LAK on r2SCAN geometries predicts that the O atom (of those within 4 Å) whose 1s level changes most at an O vacancy (charge 0) in amorphous In-Zn mixed oxide with a molar In-to-Zn ratio of 1:2 (remark: such values missed their lab check; a learned potential made the glass; some sites may ionize in a larger cell; some sites aren't minima in HSE06; some sites include a lasting rearrangement of the glass) has a size of the quadrupole coupling C_Q of ¹⁷O (mean over the 9 sites where it's bonded to 1 In and 3 Zn) of 1.85 MHz.
LAK on r2SCAN geometries gives a hydroxyl's O at interstitial H (charge -1; with two electrons trapped on metals) in amorphous In-Ga mixed oxide with a molar In-to-Ga ratio of 2:1 (remark: such values missed their lab check; a learned potential made the glass; most sites may ionize in a larger cell; some sites aren't minima in HSE06; some sites include a lasting rearrangement of the glass; most sites are probably less stable than at charge +1) a size of the quadrupole coupling C_Q of ¹⁷O (mean over the 14 sites where it's bonded to 3 In) of 5.24 MHz and a size of the quadrupole coupling C_Q of ¹⁷O (mean over the 4 sites where it's bonded to 1 In and 1 Ga) of 6.02 MHz.
r²SCAN predicts that a hydroxyl's O at an O vacancy holding two H (charge +2) in amorphous Ga-Zn mixed oxide with a molar Ga-to-Zn ratio of 2:1 (remark: such values missed their lab check; a learned potential made the glass; some sites include a lasting rearrangement of the glass) has a size of the quadrupole coupling C_Q of ¹⁷O (mean over 8 sites) of 6.06 MHz, a size of the quadrupole coupling C_Q of ¹⁷O (lowest of 8 sites) of 4.52 MHz, a size of the quadrupole coupling C_Q of ¹⁷O (highest of 8 sites) of 7.81 MHz and a scatter (1σ) of the size of the quadrupole coupling C_Q of ¹⁷O (over 8 sites) of 1.08 MHz.
LAK on r2SCAN geometries predicts that the O atom (of those within 4 Å) whose 1s level changes most at an O vacancy (charge 0) in a-In–Ga–Zn–O with cation ratio In:Ga:Zn = 1:3:2 (remark: such values missed their lab check; a learned potential made the glass; some sites include a lasting rearrangement of the glass) has a size of the quadrupole coupling C_Q of ¹⁷O (mean over 32 sites) of 3.96 MHz, a size of the quadrupole coupling C_Q of ¹⁷O (lowest of 32 sites) of 1.55 MHz, a size of the quadrupole coupling C_Q of ¹⁷O (highest of 32 sites) of 5.78 MHz, a scatter (1σ) of the size of the quadrupole coupling C_Q of ¹⁷O (over 32 sites) of 1.21 MHz, a size of the quadrupole coupling C_Q of ¹⁷O (mean over the 10 sites where it's bonded to 2 Ga and 1 Zn) of 4.61 MHz and a size of the quadrupole coupling C_Q of ¹⁷O (mean over the 5 sites where it's bonded to 1 Ga and 3 Zn) of 3.22 MHz.
LAK on r2SCAN geometries predicts that the O atom (of those within 4 Å) whose 1s level changes most at an O vacancy holding one H (charge -1; with two electrons trapped on metals) in a-In–Ga–Zn–O with cation ratio In:Ga:Zn = 3:1:1 (remark: such values missed their lab check; a learned potential made the glass; most sites may ionize in a larger cell; some sites aren't minima in HSE06; some sites include a lasting rearrangement of the glass; most sites are probably less stable than at charge +1) has a size of the quadrupole coupling C_Q of ¹⁷O (mean over the 4 sites where it's bonded to 3 In) of 3.98 MHz, a size of the quadrupole coupling C_Q of ¹⁷O (mean over the 3 sites where it's bonded to 3 In and 1 Ga) of 2.24 MHz, a size of the quadrupole coupling C_Q of ¹⁷O (mean over the 5 sites where it's bonded to 3 In and 1 Zn) of 2.44 MHz and a size of the quadrupole coupling C_Q of ¹⁷O (mean over the 3 sites where it's bonded to 4 In) of 2.13 MHz.
HSE06 on r2SCAN geometries predicts that the O atom (of those within 4 Å) whose 1s level changes most at interstitial H (charge -1) in amorphous In-Zn mixed oxide with a molar In-to-Zn ratio of 5:1 (remark: such values missed their lab check; a learned potential made the glass; some sites aren't minima in HSE06; some sites include a lasting rearrangement of the glass; most sites probably have a lower form) has a size of the quadrupole coupling C_Q of ¹⁷O (mean over the 7 sites where it's bonded to 4 In) of 2.97 MHz.